DFT results

Calculations on an interstitial O2 molecule in 10:1:1 amorphous In-Ga-Zn oxide (ratio In:Ga:Zn) (at a site beside a void where it rests at charge 0 as a triplet O2 molecule, with O bonded to In at 2.61 Å, and O bonded to Zn at 2.40 Å) with HSE06 (relaxed in HSE06) (remark: a learned potential made the glass; not checked against measurements, and a related check on crystals missed; one site in one model) yield an effective correlation energy U of 0.22 eV.
Calculations on an O-O dimer formed by self-trapped holes (peroxide, defect charge +2) in a-Ga2O3 (on atoms no more than a few Å from an O site at the VB top that originally had 1.81 Å, 1.90 Å and 1.94 Å bonds to Ga) with HSE06 (remark: a learned potential made the glass; not checked against measurements, and a related check on crystals missed; a single hole may be bound too weakly; one site in one model; includes a lasting rearrangement of the glass) yield an effective correlation energy U of -0.30 eV.
Calculations on the +2 charge state of the peroxide created when holes self-trap in amorphous 1:2:1 In-Ga-Zn oxide (on atoms no more than a few Å from an O site at the VB top that originally had 1.89 Å, 1.92 Å and 1.94 Å bonds to Zn) with HISS (remark: a learned potential made the glass; not checked against measurements, and a related check on crystals missed; a single hole may be bound too weakly; one site in one model; includes a lasting rearrangement of the glass) yield an effective correlation energy U of -1.47 eV.
Calculations on V_O near the SiO2/4H-SiC(1-100) interface (distance to interface 2 = 3.2 Å, in a-SiO2, Si coordination number 2) with HSE06 (remark: one site in one model; not converged with the cell's size; this method missed its lab check) yield an effective correlation energy U (charge +1) of -1.20 eV.
Calculations on missing O atom near the interface of amorphous Al2O3 with amorphous InGaZnO4 (site in the amorphous InGaZnO4 film, 1.5 Å off interface 1, bonds to 1 gallium and 2 indium) with TASK (remark: one site in one model; a nearby site is lower; a lower state of another sort isn't counted; the carrier is trapped on other atoms nearby; a lower structure may be missing; the same calculation in HSE06 missed its lab check) yield an effective correlation energy U (charge +1) of 0.01 eV.
With DD-PBE0, we obtain for the N_O defect in melt-quenched amorphous InGaZnO4 (quench rate: 3 K/ps) (parent site O, CN = 4: Zn (1.98 Å), In (2.15, 2.17, 2.19 Å)) (remark: a learned potential made the glass; not checked against measurements, and a related check on crystals missed; a single hole may be bound too weakly; one site in one model) an effective correlation energy U of 0.02 eV.
With HSE06 (relaxed in HSE06), we obtain for interstitial O in amorphous In-Ga oxide (In:Ga = 1:2) (mean over sites) (remark: a learned potential made the glass; not checked against measurements, and a related check on crystals missed) an effective correlation energy U of -0.71 eV.
With DD-PBE0, we obtain for the N dopant at the O site of amorphous Ga-Zn-O with cation ratio Ga:Zn = 1:5 (on a fourfold-coordinated O site with Zn neighbors at 1.85, 1.94, 2.02 and 2.44 Å in the defect-free host) (remark: a learned potential made the glass; not checked against measurements, and a related check on crystals missed; a single hole may be bound too weakly; one site in one model; includes a lasting rearrangement of the glass) an effective correlation energy U of 0.04 eV.
Calculations on oxygen interstitial defect in a-In-Ga-O, In/Ga = 2/1 (at a site where it rests at charge 0 as a peroxide ion, with O bonded to Ga at 2.02 Å, Ga at 2.02 Å, In at 2.30 Å, and O bonded to In at 2.20 Å, In at 2.21 Å) with r2SCAN (remark: a learned potential made the glass; not checked against measurements, and a related check on crystals missed; a single hole may be bound too weakly; one site in one model) yield an effective correlation energy U of -0.50 eV.
Calculations on oxygen interstitial defect in a-In-Zn-O, In/Zn = 2/1 (peroxide site, bond lengths at q = 0: O–In 2.11 and 2.23 Å on one end, O–Zn 1.97 Å and O–In 2.20 Å on the other) with HSE06 (relaxed in HSE06) (remark: a learned potential made the glass; not checked against measurements, and a related check on crystals missed; one site in one model) yield an effective correlation energy U of -0.74 eV.
With TASK, we obtain for near-interface Si dangling bond (back bonds: 2 Si, 1 O) in a Hf0.5Zr0.5O2/SiO2/Si(001) stack (in the silicon, 0.6 Å away from interface 1 with SiO2, top (001) face) (remark: one site in one model; the same calculation in HSE06 failed its lab check) an effective correlation energy U (charge 0) of 1.10 eV.
Calculations on N on O's site in amorphous In-Zn oxide (In:Zn = 5:1) (at an O site originally bonded to Zn at 1.90 Å, In at 2.09 Å, In at 2.22 Å) with HISS (remark: a learned potential made the glass; not checked against measurements, and a related check on crystals missed; a single hole may be bound too weakly; one site in one model) yield an effective correlation energy U of 0.64 eV.
With TASK, we obtain for an O vacancy near the interface of amorphous HfO2 on amorphous InGaZn4O7 (3.1 Å into the amorphous HfO2 from interface 2, at a site bonded to 3 Hf + 1 Zn) (remark: one site in one model; a nearby site is lower; a lower state of another sort isn't counted; not converged with the cell's size; a lower structure may be missing; the same calculation in HSE06 missed its lab check) an effective correlation energy U (charge +1) of -0.70 eV.
With HSE06 (relaxed in HSE06), we obtain for self-trapped holes (peroxide, charge state +2) in amorphous In-Zn-O (In:Zn = 1:5) (on atoms no more than a few Å from an O site at the VB top that originally had 1.89 Å, 1.91 Å and 1.93 Å bonds to Zn) (remark: a learned potential made the glass; not checked against measurements, and a related check on crystals missed; one site in one model) an effective correlation energy U of -0.21 eV.
With DD-PBE0, we obtain for a-InGaZnO (In:Ga:Zn = 5:1:6) with one O atom replaced by N (site-averaged value) (remark: a learned potential made the glass; not checked against measurements, and a related check on crystals missed; a single hole may be bound too weakly) an effective correlation energy U of -0.02 eV.
Calculations on V_O near the interface of m-HfO2 (001) over amorphous SiO2 (distance to interface 2 = 6.2 Å, in a-SiO2, Si coordination number 2) with HISS (remark: one site in one model; includes a wider rearrangement of the stack; not converged with the cell's size; the same calculation in HSE06 missed its lab check) yield an effective correlation energy U (charge +1) of -1.07 eV.
Calculations on a-InGaZnO (In:Ga:Zn = 1:1:4) with one O atom replaced by N (at the oxygen site bound to gallium at 1.84 and 1.88 Å and to zinc at 2.02 and 2.25 Å prior to defect formation) with HSE06 (relaxed in HSE06) (remark: a learned potential made the glass; not checked against measurements, and a related check on crystals missed; one site in one model; includes a lasting rearrangement of the glass) yield an effective correlation energy U of -0.62 eV.
Calculations on missing O atom near the interface of amorphous Al2O3 with amorphous SiO2 (distance to interface 2 = 2.1 Å, in a-Al2O3, Al coordination number 3) with TASK (remark: one site in one model; the same calculation in HSE06 missed its lab check) yield an effective correlation energy U (charge -1) of 0.08 eV.
Calculations on interstitial hydrogen near the interface of a HfO2/SiO2 stack on Si0.75Ge0.25(001) strained to the Si lattice (0.4 Å from interface 4 on the Si0.75Ge0.25 side, bottom Si0.75Ge0.25(001) surface in contact with SiO2, bound to 2 Si in the +1 charge state and 1 Si in the -1 state) with HSE06 (remark: one site in one model; this method missed its lab check) yield an effective correlation energy U (charge 0) of -0.57 eV.
Calculations on interstitial hydrogen near the interface between amorphous Al2O3 and the underlying amorphous InGa3Zn2O8 (host a-InGa3Zn2O8, depth from interface 2: 5.5 Å, bonded neighbors: 1 O at q = +1, 2 Ga at q = -1) with TASK (remark: one site in one model; the same calculation in HSE06 missed its lab check) yield an effective correlation energy U (charge 0) of -4.23 eV.
Calculations on O interstitial in 5:1:3 (In:Ga:Zn) amorphous In-Ga-Zn oxide (at a site where it rests at charge 0 as a peroxide ion, with O bonded to Ga at 1.92 Å, In at 2.46 Å, In at 2.61 Å, and O bonded to Zn at 2.11 Å, In at 2.15 Å) with DD-PBE0 (remark: a learned potential made the glass; not checked against measurements, and a related check on crystals missed; a single hole may be bound too weakly; one site in one model) yield an effective correlation energy U of -0.31 eV.
With HSE06 (relaxed in HSE06), we obtain for a-InGaZnO (In:Ga:Zn = 2:1:3) with one O atom replaced by N (parent site O, CN = 4: Ga (1.87 Å), Zn (1.97, 2.02, 2.20 Å)) (remark: a learned potential made the glass; not checked against measurements, and a related check on crystals missed; one site in one model) an effective correlation energy U of -0.04 eV.
Calculations on O interstitial in 2:1:2 (In:Ga:Zn) amorphous In-Ga-Zn oxide (at a site where it rests at charge 0 as a peroxide ion, with O bonded to Ga at 2.12 Å, In at 2.23 Å, and O bonded to Ga at 1.94 Å, Zn at 1.97 Å) with DD-PBE0 (remark: a learned potential made the glass; not checked against measurements, and a related check on crystals missed; a single hole may be bound too weakly; one site in one model) yield an effective correlation energy U of -0.86 eV.
Calculations on a Si dangling bond (backed by three O) near the interface of SiO2 on Si(001) under 1.5% biaxial tension (z = 3.6 Å into amorphous SiO2, with z = 0 at interface 2) with HISS (remark: one site in one model; the same calculation in HSE06 missed its lab check) yield an effective correlation energy U (charge 0) of 1.98 eV.
With r2SCAN, we obtain for a dangling bond on a Si atom back-bonded to two Si atoms and one Ge atom near the interface of nitrided SiO2 with Si0.75Ge0.25(110) pseudomorphically strained to Si (z = 1.0 Å into Si0.75Ge0.25, with z = 0 at interface 2) (remark: one site in one model; the same calculation in HSE06 failed its lab check on Si and SiC) an effective correlation energy U (charge 0) of 0.71 eV.
With DD-PBE0, we obtain for self-trapped holes (peroxide, charge state +2) in amorphous In-Ga-O (In:Ga = 1:1) (on atoms within a few Å of an O site at the VBM, initially bonded to Ga (1.87 Å), In (2.04 Å) and In (2.23 Å)) (remark: a learned potential made the glass; not checked against measurements, and a related check on crystals missed; a single hole may be bound too weakly; one site in one model; a lower form of another sort isn't counted) an effective correlation energy U of -0.80 eV.
With TASK, we obtain for a near-interface H_i at the Al0.25Ga0.75N(0001)/Al2O3 interface (1.4 Å into the amorphous Al2O3 from interface 1, the Ga face, (0001), of Al0.25Ga0.75N against Al2O3, bonded to 1 H at charge +1, bonded to 1 Al + 1 Ga at charge -1) (remark: one site in one model; the defect moves or rebonds away from this site; its depth differs with its charge; the same calculation in HSE06 missed its lab check) an effective correlation energy U (charge 0) of -0.56 eV.
Calculations on a Ga dangling bond (backed by three As) near the interface of Al2O3 on In0.5Ga0.5As(110) (1.1 Å into the In0.5Ga0.5As from interface 1, the upper (110) face of In0.5Ga0.5As against Al2O3) with HISS (remark: one site in one model; a charge may be bound only by the small cell; the same calculation in HSE06 failed its lab check on Si and SiC) yield an effective correlation energy U (charge 0) of -0.11 eV.
Calculations on a-InGaZnO (In:Ga:Zn = 1:4:1) with one O atom replaced by N (O site, original bond lengths 1.91 Å (Ga), 1.92 Å (Zn), 2.44 Å (In)) with r2SCAN (remark: a learned potential made the glass; not checked against measurements, and a related check on crystals missed; a single hole may be bound too weakly; one site in one model) yield an effective correlation energy U of 0.26 eV.
With HISS, we obtain for interstitial H near the interfaces of HfO2 over SiO2 on Si(110) (1.7 Å into the amorphous HfO2 from interface 3, the second interface of SiO2 with HfO2, bonded to 1 O at charge +1, bonded to 2 Hf at charge -1) (remark: one site in one model; the same calculation in HSE06 missed its lab check) an effective correlation energy U (charge 0) of -4.27 eV.
With HISS, we obtain for interstitial hydrogen near the interface between amorphous Al2O3 and the underlying amorphous InGaZn4O7 (host a-Al2O3, depth from interface 1: 3.9 Å, bonded neighbors: 1 O at q = +1, 2 Al at q = -1) (remark: one site in one model; the same calculation in HSE06 missed its lab check) an effective correlation energy U (charge 0) of -4.03 eV.
Calculations on a-InGaZnO (In:Ga:Zn = 2:3:1) with one O atom replaced by N (at the oxygen site bound to gallium at 1.87 and 2.04 Å and to indium at 2.26 and 2.41 Å prior to defect formation) with HSE06 (relaxed in HSE06) (remark: a learned potential made the glass; not checked against measurements, and a related check on crystals missed; one site in one model; may include the glass's own relaxation) yield an effective correlation energy U of 0.01 eV.